elpasolite-type AgCs₂F₆K | DFT-r2SCAN | Bader partial charge averaged over Cs sites 0.93 e | Bader partial charge averaged over K sites 0.89 e | Bader partial charge averaged over Ag sites 1.56 e | Bader partial charge averaged over F sites -0.72 e
InIr₅Ti₄ [P4/mmm, tetragonal] | DFT-r2SCAN | Bader partial charge averaged over Ti sites 1.57 e | Bader partial charge averaged over Ir sites -1.40 e | Bader partial charge averaged over In sites 0.74 e
Pd₃Ti [P6₃/mmc, hexagonal] | DFT-r2SCAN | Bader partial charge averaged over Ti sites 1.59 e | Bader partial charge averaged over Pd sites -0.53 e
BiCNa₃O₇Si [P2₁/m, monoclinic] | DFT-r2SCAN | Bader partial charge averaged over Na sites 0.89 e | Bader partial charge averaged over Bi sites 1.99 e | Bader partial charge averaged over Si sites 3.29 e | Bader partial charge averaged over C sites 2.33 e | Bader partial charge averaged over O sites -1.47 e